Calculated properties

EAM (force field) gives L12 Fe3Pt (space group Pm-3m) a bulk modulus B0 of 159 GPa.

PBEsol predicts that Al4SbPAs2 (space group Pm) has a calculated energy band gap of 0.5 eV.